At the DFT (PBEsol) level, tungsten at the Σ7 (0001) twist grain boundary in hexagonal close-packed ruthenium (one impurity atom per 1.33 nm²) (remark: the same calculation in r2SCAN missed its lab check) shows a minimum segregation energy over all sites, relative to a substitutional site in bulk Ru (negative if bound) of -0.17 eV.